{"formula": "orthorhombic LaCuHf2N4", "sg": "Cmcm, #63", "xc": "vdW-DF3-opt2", "remark": "doubtful: it includes the strain energy of another functional's geometry", "ΔHf [eV per atom]": -1.5}
{"formula": "tetragonal ordered Rb0.5Li0.5Cl", "sg": "P4/nmm, #129", "xc": "PBEsol", "static dielectric constant κ": 7}
{"formula": "CeCu2Si2", "case": "thin film exposing the (100) face, ca. 8 Å thick, outermost cerium exchanged for lanthanum", "xc": "HSE06", "density of states within about 0.2 eV of the Fermi energy [states/eV per atom]": 0.419}
{"formula": "cubic W3Ag", "sg": "Pm-3m, #221", "case": "chromium dopant on a tungsten site, 1 out of 24", "xc": "optB88-vdW", "density of states within about 0.4 eV of the Fermi energy [states/eV per atom]": 0.617}
{"formula": "(001)-oriented tetragonal Pb4CdS5 surface", "sg": "I4/m, #87", "case": "slab thickness = 8.8 Å", "xc": "PET-OMat-S (machine-learned potential)", "surface energy γ [J m-2]": 0.2}
{"formula": "monoclinic TaSnS4", "sg": "C2/m, #12", "case": "nanosheet, 1 monolayer", "xc": "rVV10", "average nearest-neighbor distance [Å]": 2.498, "distance between the outermost atomic planes [Å]": 2.930, "lattice parameter a [Å]": 3.608, "unit cell dimension b [Å]": 6.595}
{"formula": "Sc4FeAl3", "sg": "P4/mmm", "xc": "r2SCAN", "density of states within about 0.4 eV of the Fermi energy [states/eV per atom]": 0.360}
{"formula": "hexagonal indium nitride", "xc": "HSE06+SOC", "computed largest Eg near the Fermi energy [eV]": 0.824, "computed energy gap between occupied and unoccupied states [eV]": 0.824, "observed": "band gap 0.7 eV (300 K, direct)"}
{"formula": "stannite CZTS", "xc": "B3LYP", "computed largest Eg near the Fermi energy [eV]": 1.392, "computed energy gap between occupied and unoccupied states [eV]": 1.392}
{"formula": "Ca4InSb", "sg": "P4/mmm", "case": "neutral Sb-on-Ca antisite, 24-atom cell", "xc": "r2SCAN", "avg. 1NN radial relaxation around the defect (+ outward, − inward) [Å]": -0.123, "maximum atomic displacement in the host lattice [Å]": 0.639}
{"formula": "(100)-oriented triclinic Au5BiS4 surface", "sg": "P-1, #2", "case": "slab thickness = 4.0 Å", "xc": "PBEsol", "density of states within about 0.2 eV of the Fermi energy [states/eV per atom]": 0.322}
{"formula": "(100)-oriented orthorhombic ordered Mg0.5Zn0.5O surface", "sg": "Pmma, #51", "case": "slab thickness = 19.1 Å", "xc": "vdW-DF2", "remark": "doubtful: it includes the strain energy of another functional's geometry", "surface energy γ [J m-2]": 0.6}
{"formula": "tetragonal MgInAl", "sg": "I4mm, #107", "xc": "MN15-L", "density of states within about 0.4 eV of the Fermi energy [states/eV per atom]": 0.441}
{"formula": "hexagonal Hf3Rh2Al3", "sg": "P-62m, #189", "case": "neutral hafnium on the rhodium site, 24-atom host supercell, chemical potentials taken from the elemental phases", "xc": "PET-OMAD-S (machine-learned potential)", "defect formation enthalpy ΔHf [eV]": 3.6}
{"formula": "triclinic CuTa2O6 (copper(II) tantalate)", "sg": "P-1, #2", "case": "(001) facet, slab thickness = 5.9 Å", "xc": "PBEsol", "remark": "not the ground state", "surface energy γ [J m-2]": 1.3}
{"formula": "monoclinic CaAl4O7 (calcium dialuminate)", "sg": "C2/c, #15", "xc": "OFR2", "computed largest Eg near the Fermi energy [eV]": 4.139, "computed energy gap between occupied and unoccupied states [eV]": 4.139}
{"formula": "cubic AgCu4In", "sg": "F-43m, #216", "case": "neutral silver vacancy, 24-atom host supercell, chemical potentials taken from the elemental phases", "xc": "rMS-RPBEl", "remark": "doubtful: it includes the strain energy of another functional's geometry", "defect formation enthalpy ΔHf [eV]": 1.0}
{"formula": "Mn2Fe5Al", "sg": "I4/mmm", "xc": "PBEsol", "density of states within about 0.2 eV of the Fermi energy [states/eV per atom]": 1.234, "spin polarization ratio near the Fermi energy [%]": 41.46, "Hill shear modulus [GPa]": 84.67, "aggregate Young's modulus Y (VRH) [GPa]": 224.1, "C11 [GPa]": 365.6, "C12 [GPa]": 72.51}
{"formula": "(100)-oriented tetragonal Co2NiAl5 surface", "sg": "I4mm, #107", "case": "slab thickness = 4.0 Å", "xc": "HSE12", "density of states within about 0.2 eV of the Fermi energy [states/eV per atom]": 0.233}
{"formula": "Co5CuAl6", "sg": "Cmmm", "case": "Mn substituting for Co (site 3 of 3), 20% Mn", "xc": "PBEsol", "remark": "doubtful", "net spin magnetisation per cell [μ_B]": 0.310}
{"formula": "trigonal CaSn2Te3", "sg": "P-3m1, #164", "xc": "LDA", "computed smallest direct gap [eV]": 0.551}
{"formula": "hexagonal Ca5Ir3S6O6", "sg": "P-62m, #189", "xc": "vdW-DF-cx", "remark": "doubtful: it includes the strain energy of another functional's geometry", "ΔHf [eV per atom]": -1.5}
{"formula": "cubic CrIr3", "sg": "Pm-3m, #221", "case": "cobalt dopant on an iridium site, 1 out of 24", "xc": "PBEsol", "substitutional energy [eV]": 0.4}
{"formula": "(010)-oriented monoclinic Hf4Zr2CN5 surface", "sg": "C2/m, #12", "case": "slab thickness = 14.5 Å", "xc": "r2SCAN+SOC", "remark": "doubtful: it includes the strain energy of another functional's geometry", "surface energy γ [J m-2]": 3.0}
{"formula": "orthorhombic TiNbSi4", "sg": "F222, #22", "xc": "rev-vdW-DF2", "computed energy band gap [eV]": 0.0}
{"formula": "(100)-oriented tetragonal TaSiP surface", "sg": "P4/nmm, #129", "case": "slab thickness = 5.1 Å", "xc": "HISS", "electron work function [eV]": 5.0}
{"formula": "tetragonal Zr2InGa2", "sg": "P4/mbm, #127", "case": "aluminum dopant on a gallium site, 1 out of 12", "xc": "PET-MAD-S 1.6 (machine-learned potential)", "substitutional energy [eV]": 0.3}
{"formula": "orthorhombic calcium zirconate", "sg": "Pnma, #62", "xc": "MS0", "photon energy at which the absorption coefficient reaches 10 μm⁻¹ [eV]": 4.953, "optical reflectance for 589 nm light [%]": 12.61, "RI at 589 nm": 2.101, "absorption index k at 589 nm": 0.000, "RI at 193 nm": 2.464, "absorption index k at 193 nm": 1.227, "observed": "refractive index 2.05 (orthorhombic perovskite, at 589 nm, least principal value)"}
{"formula": "SnGeSi2O8", "sg": "P-4", "case": "neutral Si vacancy, 48-atom cell", "xc": "HSE06", "computed energy gap between occupied and unoccupied states [eV]": 2.290, "net spin magnetisation per cell [μ_B]": 4, "maximum local spin moment [μ_B]": 0.960}
{"formula": "BeTl2SiTe4", "sg": "I-42m", "case": "(100) surface, 4.2 Å film", "xc": "r2SCAN", "ionization potential [eV]": 5.4}
{"formula": "rhombohedral BaTl2O2", "sg": "R-3m, #166", "xc": "r2SCAN+D3(BJ)", "lattice parameter a [Å]": 3.756, "c-axis lattice parameter [Å]": 27.50, "crystallographic density Dx [g/cc]": 8.568, "average nearest-neighbor distance [Å]": 2.631, "mean nearest-neighbour (NN) distance of barium for a coordination number of 6 [Å]": 2.676}
{"formula": "(11-20)-oriented trigonal Si5C3 surface", "sg": "P3m1, #156", "case": "slab thickness = 7.9 Å", "xc": "PBEsol", "surface energy γ [J m-2]": 1.5}